DFT results

According to r2SCAN meta-GGA, BaCu<sub>4</sub>Zn<sub>9</sub> (I4/mcm, tetragonal) has a distance between the nearest copper and zinc atoms of 2.50 Å and a distance between the nearest barium and zinc atoms of 3.47 Å. According to r2SCAN shifted to the HSE06 gap, calcium ferrite-type MgAl<sub>2</sub>O<sub>4</sub> has a photon energy hν at the 1 per micron onset of direct absorption of 7.26 eV, a calculated blueshift of the absorption onset from the bandgap of 0.12 eV, a photon energy hν at the 10 per micron onset of direct absorption of 7.89 eV, a 589 nm absorption coefficient due to k-conserving transitions of 0.00 per μm and a η<sub>max</sub> of an ideal 0.5 μm thick solar cell (direct transitions only) of 0.0 %. At the r2SCAN shifted to the HSE06 gap level, CsKAu2 (Amm2) shows a calculated blueshift of the absorption onset from the bandgap of 0.09 eV, a photon energy hν at the 10 per micron onset of direct absorption of 1.24 eV, a 589 nm absorption coefficient due to k-conserving transitions of 29 per μm and a η<sub>max</sub> of an ideal 0.5 μm thick solar cell (direct transitions only) of 2.2 %. According to r2SCAN meta-GGA, Ni<sub>2</sub>Rh<sub>2</sub>Ir (R-3m, rhombohedral) has a formation energy of 0.06 eV/atom. According to r2SCAN meta-GGA, Mg17AgAl11 (Cm) has a mean Bader charge on magnesium atoms of 1.38 e, a mean Bader charge on silver atoms of -2.79 e and a mean Bader charge on aluminum atoms of -1.87 e. According to r2SCAN meta-GGA, YPd<sub>4</sub>In<sub>3</sub> (P4/mmm, tetragonal) has a mean Bader charge on yttrium atoms of 1.75 e, a mean Bader charge on palladium atoms of -0.78 e and a mean Bader charge on indium atoms of 0.46 e. At the r2SCAN+rVV10 level, La6AsS5 (C2/m) shows an imaginary dielectric function ε<sub>2</sub> (interband only) at 3 eV of 3.8 and an imaginary dielectric function ε<sub>2</sub> (interband only) at 5 eV of 3.9. According to r2SCAN+rVV10, Cs<sub>3</sub>La<sub>3</sub>CeS<sub>8</sub> (R-3m, rhombohedral) has an average Bader volume per Cs atom of 38.2 Å^3, an average Bader volume per La atom of 21.7 Å^3, an average Bader volume per Ce atom of 18.7 Å^3 and an average Bader volume per S atom of 35.3 Å^3. According to r2SCAN meta-GGA, W<sub>2</sub>AlSi<sub>3</sub> (P4mm, tetragonal) has a maximum ρλ over the transport axes of 40.2 ×10⁻¹⁶ Ω m². At the r2SCAN meta-GGA level, Nb<sub>5</sub>GaSn<sub>2</sub> (I4/mcm, tetragonal) shows an average Bader volume per Nb atom of 17.0 Å^3, an average Bader volume per Ga atom of 16.7 Å^3 and an average Bader volume per Sn atom of 22.6 Å^3. According to r2SCAN+U shifted to the HSE06 gap, YbMnF6 (P-1) has an index of refraction at 14° to the a-axis for a wavelength of 589 nm of 1.51, a 589 nm refractive index for polarization 15° off the c-axis of 1.52 and a RI (λ = 589 nm, close to the ac-plane normal) of 1.72. At the r2SCAN meta-GGA level, Ba<sub>2</sub>ZnSn<sub>3</sub> (Pmm2, orthorhombic) shows an imaginary dielectric function ε<sub>2</sub> (interband only) at 0.5 eV of 32, an imaginary dielectric function ε<sub>2</sub> (interband only) at 0.75 eV of 16, an imaginary dielectric function ε<sub>2</sub> (interband only) at 1 eV of 16, an imaginary dielectric function ε<sub>2</sub> (interband only) at 1.25 eV of 13, an imaginary dielectric function ε<sub>2</sub> (interband only) at 1.5 eV of 15 and an imaginary dielectric function ε<sub>2</sub> (interband only) at 2 eV of 19.